PBEsol with a finer k-mesh on r²SCAN+rVV10 geometries run on zero-bias MIM junction of FE HfO2(111) (Pca2_1) with Ru(0001) on both sides, 6 cation planes thick, hcp Ru strained to fit the film, abrupt single-domain model, polarization counted from cubic fluorite, with 1/2 H added for each outermost cation at its top interface, polarized toward the top interface (remark: not checked against measurements; includes any change in the interface's reconstruction) finished: H uptake energy of the interface relative to the stoichiometric interface and H2 at 0 K, uncorrected = -0.58 eV per H added
RPBE on r²SCAN+rVV10 geometries run on zero-bias MIM junction of FE ZrO2(001) (Pca2_1) with Mo(110) on both sides, 8 cation planes thick, bcc Mo strained to fit the film, abrupt single-domain model, polarization counted from cubic fluorite, with 1/2 H added for each outermost cation at its top interface, polarized away from the top interface (remark: not checked against measurements; includes any change in the interface's reconstruction) finished: H uptake energy of the interface relative to the stoichiometric interface and H2 at 0 K, uncorrected = -0.18 eV per H added